Simulation summary

| formula | space group | theory | one-third of the trace of the high-frequency dielectric tensor | long-wavelength index of refraction (isotropic average) |
|---|---|---|---|---|
| BeCdSnSiP4 | I-4 | r2SCAN | 9.799 | 3.130 |